[r2SCAN] monoclinic Pd3La2Ge5 (C2/c), neutral vacant Ge site (Va(Ge)) (site 1 of 3), 40-site supercell: electronic DOS in a window of about ±0.4 eV centered on the Fermi energy = 0.344 states/eV per atom
[PBEsol+DMFT] D019 Co3W: largest paramagnetic-state d-shell local moment at long times = 0.207 μB, instantaneous d-shell moment (maximum over sites) = 1.453 μB
[r2SCAN+D3(BJ)] monoclinic Al4Se5S (Cm): density = 3.992 g/cm3, average distance from each atom to its closest neighbor = 2.375 Å, a-axis lattice constant = 19.38 Å, lattice parameter b = 3.751 Å, unit cell dimension c = 6.120 Å, ∠(a, c) of the conventional cell = 90.74 deg
[PBEsol] orthorhombic BaHOBr (Pnma): mean atomic volume = 21.0 Å³ per atom
[r2SCAN] monoclinic Bi2RuO6 (C2/m), S substitutional on Bi (S(Bi)) (8-fold site), substitution level 1/8: a-axis lattice constant = 16.17 Å, lattice parameter b = 3.753 Å, unit cell dimension c = 8.279 Å, mean dopant–neighbour distance over the 8 closest atoms = 2.585 Å, relative variation of the volume per atom = 3.936 %
[r2SCAN] cubic V (Im-3m), substitutional Ti dopant (Ti(V)), 6.25% Ti doping: electronic DOS in a window of about ±0.4 eV centered on the Fermi energy = 1.621 states/eV per atom
[HSE06] monoclinic IrTa4C2 (P2_1/m), neutral vacant Ta site (Va(Ta)) (15-fold site), 28-site supercell: electronic DOS in a window of about ±0.4 eV centered on the Fermi energy = 0.360 states/eV per atom
[r2SCAN+SOC] orthorhombic Zr4Hf4Sc3 (110) (Immm), 7.7 Å slab (remark: doubtful: it includes the strain energy of another functional's geometry): surface energy = 1.62 J m⁻²